{"formula": "low-density a-InGaZnO4 model with ρ = 4.75 g·cm⁻³", "case": "O atom (bonded to 2 In and 1 Ga; to 3 In and 1 Ga without the defect; 3.29 Å from the defect) at an O vacancy holding two H (charge +2; as one H on metal and a hydroxyl; the missing O was bonded to 2 In and 1 Ga; nearest metals Ga at 1.7 Å, In at 2.0 Å, In at 2.4 Å, Ga at 3.3 Å and Zn at 3.8 Å)", "xc": "HSE06 on r2SCAN geometries", "remark": "such values missed their lab check; a learned potential made the glass", "¹⁷O C_Q [MHz]": -4.12}